Simulation summary

1. Ti impurity at the bcc W Σ5 (310)[001] symmetric tilt GB, number of solute atoms per unit GB area = 1.26 nm⁻²: RPBE (remark: the same calculation in r2SCAN missed its lab check; the solute's site lies off the boundary plane) segregation energy from its most stable site in bulk W (negative if bound) (most stable site) 0.13 eV